1. A15 V3Si (Pm-3n): r²SCAN+rVV10 DOS within ~0.2 eV of EF 1.407 states/eV per atom
2. GdCuSn (P63mc), +2% uniaxial strain along [1-100], other dimensions held: PBE (remark: doubtful) DOS within ~0.2 eV of EF 0.188 states/eV per atom, spin polarization near the Fermi level 13.05 %